Computed values

formula, space group, case, functional, electronic DOS in a window of about ±0.2 eV centered on the Fermi energy [states/eV per atom]
Ag3F3O3Te, R3, fixed Ag3SeO3F3 cell, DFT (PBEsol), 0.461
Mn2P, I4/mcm, -, DFT (PBEsol), 1.199
Au7Pt2, P-31m, -, OFR2, 0.415
Hf4Pd3Au, Pm, -, DFT (r2SCAN), 0.796